Computed values

When P-3m1 Sc2C(0001) on Fm-3m CaS(100) is calculated with r2SCAN+rVV10 with HSE06 band edges (remark: this method failed a lab check: a barrier's change between two metals on one substrate), the electron injection barrier is 0.175 eV and the hole injection barrier is 3.22 eV.
When a film of HfTe3(001) [P21/m] on HgF2(100) [Fm-3m] is calculated with r2SCAN+rVV10, the shortest interfacial contact distance is 2.22 angstrom and the interface dipole (ID) is -2.42 eV.
We ran r2SCAN on ZrNi2RuBe2 (Cmmm) and found that its exothermicity of the reaction with Mg(s) is 0.00 eV per Mg atom and its first-step mass gain due to Mg uptake is 0.0 %.
When Fm-3m Pt(111) on P21/m V2O5(001) is calculated with r2SCAN+rVV10, the shortest interfacial contact distance is 2.03 angstrom and the interface dipole (ID) is -1.57 eV.